Computed values

According to DFT (r2SCAN), a neutral V_Si center in zircon-type ZrSiO4 has a vacancy-induced Δμ_tot of 0.00 μB.
At the r2SCAN+rVV10 level, a neutral V_Se center in ordered Mg0.25Cd0.75Se (Pmn21) shows a vacancy-induced Δμ_tot of 0.00 μB.
At the DFT (r2SCAN) level, a neutral V_Nb center in D022 Ga3Nb shows a vacancy-induced Δμ_tot of 0.00 μB.
According to r2SCAN+U, a neutral v_V center in V2Lu2O7 (P-1) has a vacancy-induced Δμ_tot of -5 μB.
According to DFT (r2SCAN), a neutral V_Ta center in sulvanite-type TaCu3Se4 has a vacancy-induced Δμ_tot of 1 μB.
According to DFT (r2SCAN), a neutral V_N center in ZrHf2N (Cmmm) has a vacancy-induced Δμ_tot of 0.00 μB.
At the DFT (r2SCAN) level, a neutral O vacancy in Ca2TiIrO6 (P21/c) shows a vacancy-induced Δμ_tot of 1.66 μB.
According to DFT (r2SCAN), a neutral V_La center in IrLa3Ge2 (Pnma) has a vacancy-induced Δμ_tot of 0.00 μB.
According to DFT (r2SCAN), a neutral Mn vacancy in ScMnGe (Pnma) has a vacancy-induced Δμ_tot of 3.7 μB.
At the r2SCAN+rVV10 level, a neutral V_Ga center in Ga4HgSb4Te (Cm) shows a vacancy-induced Δμ_tot of 0.00 μB.
At the DFT (r2SCAN) level, a neutral V_N center in Ti2CrLiN4 (Imma) shows a vacancy-induced Δμ_tot of 0.91 μB.
According to DFT (r2SCAN), a neutral V_Zr center in Heusler InZrAu2 has a vacancy-induced Δμ_tot of 0.00 μB.
According to DFT (r2SCAN), a neutral O vacancy in Sm2NiMnO6 (P21/c) (remark: 4f moments left out) has a vacancy-induced Δμ_tot of 0.00 μB.
At the DFT (r2SCAN) level, a neutral V_N center in Fe3Sr8N8 (C2/m) shows a vacancy-induced Δμ_tot of 1.02 μB.
According to r2SCAN+rVV10, a neutral Bi vacancy in Bi2SbTe (R-3m) has a vacancy-induced Δμ_tot of 0.00 μB.
According to r2SCAN+U, a neutral O vacancy in Ni2SiO4 (Pnma) has a vacancy-induced Δμ_tot of 0.00 μB.